DFT results

Within r2SCAN+rVV10, a (11-26)-oriented ordered CdTe0.2Se0.8 surface (space group R3m) is found to have a surface energy of 0.5 J/m^2. LaAuZnP2 (space group Cm) was studied in DFT (r2SCAN), where its shear modulus equals 23 GPa and its Young's modulus (Y) equals 64 GPa. Interstitial O in Bi2Si2O7 (space group C2/m) was studied in r2SCAN, against HSE06's band edges, where its EA − EV equals 1.12 eV and its ionisation energy of the defect's deepest level with respect to the closer band edge equals 1.12 eV. 2H-barium manganite (space group P6_3/mmc) was studied in hybrid DFT (HSE06), where its calculated bandgap energy equals 4.0 eV.